DFT results

clean InP(001)-2×4 with mixed dimers, reaction Ga(CH3)3(g) → Ga(CH3)2* + CH3* (dissociative adsorption; Ga(CH3)2 goes to the P atom and CH3 to the In atom) at the two atoms of one dimer (bare In and bare P), 2.77 nm² cell by r2SCAN+rVV10 => d(Ga-P) of the new bond, product 2.29 Å, d(C-In) of the new bond, product 2.18 Å